Formula & Case & Method & Remark & Log10 of the forward rate constant in s⁻¹ (200 °C) & Log10 of the forward rate constant in s⁻¹ (300 °C) & Log10 of the forward rate constant in s⁻¹ (400 °C) \\
\hline
loss of one H atom from adsorbed CH$_{3}$CH$_{2}$OH to the Mo(110) surface, leaving CH$_{3}$CHOH* and H*, at an oxygen precoverage of 10.7 atoms per nm² & supercell area of 1.12 nm² & harmonic transition-state theory on RPBE//rev-vdW-DF2 & the layer has a lower arrangement that the search missed & -3.4 & -0.7 & 1.2 \\